According to r2SCAN+rVV10, rhombohedral RbNaBr₂ (R-3m) has an electron DOS mass mde of 0.36 m_e, a conduction band effective density of states Nc at 300 K of 5.4e+18 cm⁻³, an E_CB2 − E_CB1 of 2.02 eV, an effective mass (holes) of 3.3 m_e, a hole density-of-states effective mass of 4.2 m_e and an effective density of states at the valence band edge at 300 K of 2.2e+20 cm⁻³.
According to r2SCAN shifted to the HSE06 gap, orthorhombic K₂YNb₅O₁₅ (Cmmm) has an energy at which direct absorption first reaches 1 per micrometre of 3.90 eV, a theoretical energy difference ΔE (absorption onset minus band gap) of 0.81 eV, an energy at which direct absorption first reaches 10 per micrometre of 4.10 eV, a direct optical absorption coefficient α at λ = 589 nm of 0.00 per μm and an ideal solar conversion efficiency of a 0.5 micron thick PV cell without phonon-assisted absorption of 0.1 %.